DFT results

Q: What does PBE+D3(BJ) give for Sr2FeO2Br2 (space group I4/mmm)?
A: The density of states N(E) averaged over approximately EF ± 0.2 eV is 0.267 states/eV per atom, the spin polarization near EF is -72.50 % and the largest local spin magnetic moment μ_spin is 3.171 Bohr magnetons.

Q: What does r²SCAN give for ordered W0.5Mo0.5N (space group Pmma) (+3% uniaxial deformation along [010], cell otherwise fixed)?
A: The density of states N(E) averaged over approximately EF ± 0.2 eV is 0.408 states/eV per atom, the elastic strain energy is 16.45 meV atom⁻¹ and the tension-positive uniaxial stress is 17.24 GPa.

Q: What does PBEsol give for Sr2Pd2In (space group C2/c) (+1.6% uniaxial deformation along [001], cell otherwise fixed)?
A: The density of states N(E) averaged over approximately EF ± 0.2 eV is 0.437 states/eV per atom, the elastic strain energy is 1.799 meV atom⁻¹ and the tension-positive uniaxial stress is 1.430 GPa.

Q: What does rSCAN give for EuPdCdCu (space group F-43m) (remark: doubtful)?
A: The density of states N(E) averaged over approximately EF ± 0.2 eV is 1.119 states/eV per atom and the spin polarization near EF is 68.42 %.

Task: estimate the PBE result for FeSi-type AuBe.
Answer: density of states N(E) averaged over approximately EF ± 0.2 eV 0.236 states/eV per atom

Task: estimate the PBE result for IrCoAl2 (space group Fm-3m) (+2% uniaxial strain along [111], other dimensions held).
Answer: density of states N(E) averaged over approximately EF ± 0.2 eV 0.403 states/eV per atom and mean Fermi speed 3.496 10⁵ m/s

Q: What does PBE give for Cu3Sn (space group P63/mmc)?
A: The density of states N(E) averaged over approximately EF ± 0.2 eV is 0.270 states/eV per atom.

Task: estimate the PBEsol result for an ultrathin sheet of tantalum(IV) sulfide (biaxial strain ε∥ = +1%).
Answer: density of states N(E) averaged over approximately EF ± 0.2 eV 0.749 states/eV per atom, elastic strain energy 3.017 meV atom⁻¹ and mean normal membrane stress (tension positive) 1.577 N/m

Q: What does PBEsol give for La2TiScO6 (space group P4/mmm)?
A: The density of states N(E) averaged over approximately EF ± 0.2 eV is 0.374 states/eV per atom.

Task: estimate the PBE result for niobium metal (space group Im-3m) (under 2 GPa pressure).
Answer: density of states N(E) averaged over approximately EF ± 0.2 eV 1.519 states/eV per atom and mean Fermi speed 5.598 10⁵ m/s

Task: estimate the PBEsol result for NiCu5Al2 (space group R-3m).
Answer: density of states N(E) averaged over approximately EF ± 0.2 eV 0.316 states/eV per atom

Q: What does LAK give for PtNiSi2 (space group Pmn21) (+0.5% [010] uniaxial strain)?
A: The density of states N(E) averaged over approximately EF ± 0.2 eV is 0.246 states/eV per atom.

Q: What does LDA (VWN) give for NbW7 (space group Im-3m) (on the lattice of NbAg7)?
A: The density of states N(E) averaged over approximately EF ± 0.2 eV is 0.486 states/eV per atom.

Q: What does PBE give for MnNiSeTe (space group P3m1) (constrained to the MnZnSeTe lattice) (remark: doubtful)?
A: The density of states N(E) averaged over approximately EF ± 0.2 eV is 0.375 states/eV per atom, the mean Fermi speed is 2.969 10⁵ m/s, the spin polarization near EF is 61.34 % and the largest local spin magnetic moment μ_spin is 3.940 Bohr magnetons.

Q: What does PBE give for In2GeO2 (space group C2/c)?
A: The density of states N(E) averaged over approximately EF ± 0.2 eV is 0.280 states/eV per atom.

Q: What does PBEsol give for CsCl-type CaPd (space group Pm-3m)?
A: The density of states N(E) averaged over approximately EF ± 0.2 eV is 0.393 states/eV per atom, the Drude ħω_p (rms average over x, y and z) is 4.754 eV and the directionally averaged resistivity–mean free path product is 16.26 10⁻¹⁶ Ω m².

Task: estimate the WC result for Cu2PbPAs (space group P4mm).
Answer: density of states N(E) averaged over approximately EF ± 0.2 eV 0.341 states/eV per atom

Task: estimate the vdW-DF-cx result for Cr3GaO (space group Pm-3m) (under 5 GPa pressure).
Answer: density of states N(E) averaged over approximately EF ± 0.2 eV 0.905 states/eV per atom

Task: estimate the PBE result for antimony (space group Im-3m).
Answer: density of states N(E) averaged over approximately EF ± 0.2 eV 0.638 states/eV per atom and mean Fermi speed 13.94 10⁵ m/s

Q: What does LDA give for RhPtCu6 (space group P-6m2)?
A: The density of states N(E) averaged over approximately EF ± 0.2 eV is 0.573 states/eV per atom.

Q: What does PBEsol give for CoNi3Al4 (space group P4/mmm) (at 1.5 GPa)?
A: The density of states N(E) averaged over approximately EF ± 0.2 eV is 0.469 states/eV per atom.

Q: What does LDA give for InSn5 (space group F222) (-2% biaxial strain in the (001) plane)?
A: The density of states N(E) averaged over approximately EF ± 0.2 eV is 0.511 states/eV per atom.

Task: estimate the rev-vdW-DF2 result for YTaP2Cl2 (space group P-6m2) (constrained to the ScTaP2Cl2 lattice).
Answer: density of states N(E) averaged over approximately EF ± 0.2 eV 0.675 states/eV per atom

Q: What does r²SCAN give for VTaSe4 (space group P-6m2) (-3% biaxial strain in the (0001) plane)?
A: The density of states N(E) averaged over approximately EF ± 0.2 eV is 0.434 states/eV per atom, the spin polarization near EF is -1.92 % and the largest local spin magnetic moment μ_spin is 1.089 Bohr magnetons.